First-principles data

otherwise passivated Si(001)-(2×1):Cl surface, reaction B(CH3)3(g) → B(CH3)2* + CH3* (dissociative adsorption) at the two atoms of one dimer (bare Si and bare Si), 2.36 nm² cell by rev-vdW-DF2//r2SCAN+rVV10 (remark: not checked against measurements) -> E(pre-reaction complex) − E(surface) − E(gas-phase reactant) -0.40 eV, final-state energy referenced to the separated reactants -2.09 eV
pristine monoclinic HfO2(-111), ligand transfer O* + COCl2 → O-COCl* + Cl*, which hands Cl to a top Hf atom (originally bonded to 6 O), 1.31 nm² cell by HSE06-D3(BJ)//r2SCAN+rVV10 (remark: not checked against measurements) -> E_ads of the reactant prior to reaction (more negative = stronger binding) -0.87 eV, energy of reaction, separated reactants to product -3.05 eV, E_rxn at the lowest-energy site found, separated reactants → product -3.21 eV
α-cristobalite SiO2(101) with a surface F concentration of 4.9 × 10¹⁴ atoms/cm², etch step (*O)SiF3 + ClF3(g) → *OClF2 + SiF4(g) (ClF3 breaking the last Si-O back bond; once the site has reacted with 2 HF), 1.63 nm² cell by HSE06-D3(BJ)//r2SCAN+rVV10 with a ωB97M-V cluster correction (remark: not checked against measurements) -> E_ads = E(surface + reactant) − E(surface) − E(reactant) -0.38 eV
hydrogen-passivated Ge(100)-2×1 surface with one hydrogen atom on each dimer atom, etch step (*Ge)2Ge(OH)2 + H2O(g) → (*Ge)Ge(OH)3 + *GeH (H2O breaking the Ge-Ge back bond; once the site has reacted with 1 H2O), 1.28 nm² cell by rev-vdW-DF2//r2SCAN+rVV10 (remark: not checked against measurements) -> E_ads = E(surface + reactant) − E(surface) − E(reactant) -0.48 eV, relative energy of the product (separated reactants = 0) 0.29 eV
β-Si3N4(0001) with NH2 at 6.0 × 10¹⁴ cm⁻² and NH at 6.0 × 10¹⁴ cm⁻², reaction N-H* + Si3H8 → N-SiH2(SiH3)* + SiH4 (first ligand exchange), 1.50 nm² cell by rev-vdW-DF2//r2SCAN+rVV10 (remark: not checked against measurements) -> E(pre-reaction complex) − E(surface) − E(gas-phase reactant) -0.42 eV, ΔE_rxn (separated reactants → separated products) -0.59 eV, net energy change from isolated reactants to isolated products at the most favorable site examined -0.68 eV, E(adsorbed products before desorption) − E(separated reactants) -0.81 eV, desorption energy of the gaseous byproduct 0.21 eV
fluorinated α-Al2O3(0001) with 15.3 F/nm², ligand transfer F* + TaCl5 → Cl* + TaFCl4, which hands Cl to a top Al atom (originally bonded to 3 O and 3 F), 1.37 nm² cell by RPBE//r2SCAN+rVV10 (remark: not checked against measurements) -> E_ads of the reactant prior to reaction (more negative = stronger binding) 0.37 eV, energy of reaction from isolated reactants to desorbed products, with the surface in its most stable structure found 0.98 eV
3/4-ML F-covered GaN(0001) (ML = one F per top Ga), ligand transfer F* + SiCl4 → Cl* + SiFCl3, which hands Cl to a top Ga atom (originally bonded to 3 N and 3 F), 1.40 nm² cell by ωB97M-V//r2SCAN+rVV10 (remark: not checked against measurements; the polar slab has an unscreened field) -> E_ads of the reactant prior to reaction (more negative = stronger binding) -1.00 eV, energy of reaction from isolated reactants to desorbed products, with the surface in its most stable structure found -0.99 eV